Crystal & Symmetry & System & Method & Remark & Result \\
\hline
As on Ga's site near the interface of Al2O3 on As-terminated GaAs(001) & - & 5.2 Å into the GaAs from interface 2, the lower As-terminated (001) face of GaAs against Al2O3, at a site bonded to 4 As & HSE06 & one site in one model & net spin polarization N↑ − N↓ in charge state +2 0.00 μB; As–As bond length, the shortest bond of the As atom, in charge state +2 2.475 Å; intrinsic atomic orbital (IAO) partial charge of As in charge state +2 0.30 e \\
4H-SiC(000-1), with one H on each top C atom, after replacing 12.2 H per nm² by Cl & - & 0.98 nm² cell & RPBE//r2SCAN+rVV10 & a rebuilt layer, which a real surface needn't reach; on the hexagonally stacked one of this polytype's two terraces; r2SCAN+rVV10 missed its lab check on level shifts & modification-induced vacuum level shift, measured against the potential deep inside the slab 2.65 eV \\
amorphous Ga2O3 & - & Ga atom (bonded to 4 O; 2.60 Å from the defect) at an O vacancy holding two H (charge 0; as two H on metals; the missing O was bonded to 3 Ga; nearest metals Ga at 1.9 Å, Ga at 2.2 Å, Ga at 2.6 Å, Ga at 2.7 Å and Ga at 2.9 Å) & r2SCAN & such values missed their lab check; a learned potential made the glass; the sign means little, as η is near 1 & ⁷¹Ga NMR quadrupolar coupling parameter C_Q 30.9 MHz; quadrupolar asymmetry parameter η$_{Q}$ 0.92 \\
aqueous cleavage of the Ti-N bond of Ti(OOH)(OH)2-NHTi(OH)3 (a cluster model of titanium nitride in peroxide) by water & - & +3 explicit H2O, pure H2O, hydrolysis & r2SCAN-D4/SMD//B3LYP-D4 & this method missed its lab check; includes the metal's uptake of water; the metal may hold too few waters; forms with a further bridge, which can be much lower, were left out & reactant-complex free energy at 25 °C, referenced to the free reactants -12.7 kJ mol⁻¹; ΔG$_{TS}$ (relative to separated reactants, Ti-N breaking, H transfer, T = 25 °C) 3.0 kJ mol⁻¹ \\
reaction Ni(tmeda)Cl2* → NiCl2* + tmeda* on Al/Ni-terminated NiAl(110) precovered with 11.0 H per nm² & - & 1.64 nm² cell, tmeda: tetramethylethylenediamine & optB88-vdW//rev-vdW-DF2 & the same calculation in rev-vdW-DF2 missed its lab check on clean surfaces' barriers; only an estimate, as no saddle converged & reaction barrier measured from the adsorbed reactant 0.67 eV \\
F_O in amorphous In-Ga-Zn-O (In:Ga:Zn = 1:3:6) & - & O site originally coordinated by two Zn (1.92, 1.97 Å), Ga (2.03 Å) and In (2.23 Å), E$_{F}$ at the CBM, referenced to ½F$_{2}$ and ½O$_{2}$ & DD-PBE0 & a learned potential made the glass; not checked against measurements; one site in one model; a lower form of another sort isn't counted & energy required to form the defect in charge state +1 -0.08 eV \\
gaseous AsMe2(NiPr2) & - & name: (diisopropylamino)dimethylarsine & binary-encounter-Bethe (BEB) theory on Hartree-Fock orbitals with an ωB97M-V threshold & not checked against measurements & total electron ionization cross section at 50 eV 26.5 Å²; total electron ionization cross section at 70 eV 28.0 Å²; total electron ionization cross section at 100 eV 27.1 Å²; total electron ionization cross section at 200 eV 21.3 Å²; total electron ionization cross section at 500 eV 12.4 Å²; total electron ionization cross section at 1000 eV 7.45 Å² \\
HfO2 on Si(001) & - & Si atom (bonded to 3 Si at 2.35 to 2.43 Å and 1 Hf at 3.15 Å; 0.0 Å from the defect's centre; 0.3 Å into the Si from the interface) at a Si dangling bond (backed by three Si) (charge -1; 0.3 Å into the Si from the interface) in a stack & HSE06 ΔSCF & atoms' shifts narrowly missed their lab check; one small model of the interface; the frozen core made Si's shifts 12% too large in test molecules & Si 2p core-level shift relative to the same atom in the defect-free structure -1.14 eV \\
LaAlO$_{3}$ in the amorphous state & - & one He atom, deepest energy well in a single cell, centered 2.5 Å from the closest atom of the undisturbed matrix, with a closest contact of 2.53 Å between He and O & r2SCAN+rVV10 & not checked against measurements; a learned potential made the glass & ΔE$_{sol}$ (free gas → dissolved state, negative if exothermic) 0.21 eV; zero-point energy correction to the solution energy 0.06 eV \\
clean InP(110) & - & reaction Zn(CH3)2(g) → ZnCH3* + CH3* (dissociative adsorption; ZnCH3 goes to the P atom and CH3 to the In atom) at two top atoms that face each other across a trough (bare In and bare P), 1.47 nm² cell & transition-state theory on r2SCAN+rVV10 & this method missed its lab check on barriers & log10 k (s⁻¹) for barrier crossing from the adsorbed state, 400 °C 11.4; log10 k (s⁻¹) for barrier crossing from the adsorbed state, 550 °C 11.7; log10 k (s⁻¹) for barrier crossing from the adsorbed state, 700 °C 12.0 \\
Si$_{36}$O$_{75}$H$_{6}$ model of amorphous SiO$_{2}$ with a 1:6 OH-to-Si ratio & - & reaction Si-OH + HBr → Si-Br + H2O of one molecule with one Si-OH bond, at one 1.61 Å bond picked as typical, with the attacked Si bonded to 4 O, and the leaving O to 1 H and 1 Si at an angle of 121° to the bond, at the transition state & r2SCAN+rVV10 & the glass is a bond-switching model; the highest of 2 saddles; a higher saddle may lie on the way & imaginary frequency (rest of the glass fixed) 108 cm-1; distance between the attacked Si and the leaving O 2.59 Å; Si–Br_mol distance at the attacked Si 2.21 Å; distance of the transferred hydrogen atom from the molecule's bromine atom 2.72 Å; interatomic distance between the departing O and the migrating H 0.97 Å \\
NiSi & Pnma & randomly distributed substitutional Zn on Si sites, 6.2 defects per 100 lattice sites, i.e. 12% of the Si sublattice, static lattice, directionally averaged & LDA + Kubo-Greenwood on PBEsol geometries & a cell changed shape, which a film might not allow & electrical resistivity in the T → 0 limit 20.4 μΩ·cm; specific residual resistivity of the defects ρ$_{0}$/c 3.3 μΩ cm per % of sites \\
Ga-Zn-O in the amorphous phase (Ga:Zn at. ratio 2:1) & - & Zn atom (neighbours O at 1.93, 1.96 and 2.00 Å; H at 1.65 Å; nearest metal Ga at 2.81 Å; 1.65 Å from the defect) at interstitial H (charge -1; as H on metal; nearest metals Zn at 1.7 Å, Ga at 1.7 Å, Ga at 2.8 Å, Ga at 3.0 Å and Ga at 3.4 Å) & r2SCAN & not checked against measurements; a learned potential made the glass; usually not the lowest form at this charge; without the cell's charged background, about 0.2 eV higher per unit of positive charge; with the core hole its sign may differ & Zn 1s binding energy shift in the initial-state approximation, relative to the Zn mean in the pristine film 1.05 eV; Zn 1s binding energy shift in the initial-state approximation, relative to the same atom without the defect 0.60 eV \\
Ga diffusion along the coincidence interface of Rh(111) with Al-terminated α-Al2O3(0001) & - & matched at 3:1 surface cells, rotated by 30°, Al2O3 strained by -2.2% and -2.2% & PBEsol & the same calculation in r2SCAN missed its lab check; an idealized interface; the cell's two interfaces act on each other across the thin layer & Ga–V pair migration energy along [$\bar{1}$01] (Rh sites) 1.66 eV; Ga–V pair migration energy along [1$\bar{2}$1] (Rh sites) 1.66 eV \\
amorphous SiO$_{2}$ (4.1 OH/nm²) & - & etch step (*O)2Si(OH)2 + HF(g) + HF(g) → (*O)SiF(OH)2 + *OH + HF(g) (HF breaking the Si-O back bond, with a second HF as the proton's relay), initial Si site coordination: 4 O at 1.60/1.63/1.64/1.64 Å, A$_{cell}$ = 1.45 nm² & r2SCAN+rVV10 & not checked against measurements; one patch of a glass that a learned potential made; one site of one small amorphous model; the surface is metastable, as it has a lower form & initial-state coadsorption energy E$_{coads}$ for both molecules (negative values indicate binding) -1.47 eV; net reaction energy including product desorption, relative to the separated reactants -0.45 eV; ΔE (separated reactants → separated products, best site) -0.83 eV; E(adsorbed products) − E(separated reactants) -0.78 eV \\
fluorinated monoclinic HfO2(-111), with 18.3 F per nm² & - & reaction Hf(OiPr)* + 3 F* → Hf vacancy + HfF3(OiPr)(g) at a top Hf atom (originally bonded to 6 F; already out on the surface, 6.3 Å from its lattice site), in a rebuilt form of the surface, 1.31 nm² cell & RPBE//r2SCAN+rVV10 & not checked against measurements; a state may be metastable; the surface has many rebuilt forms, and lower ones may exist; the surface is metastable, as it has a lower form & energy required for desorption of the etch product -0.22 eV \\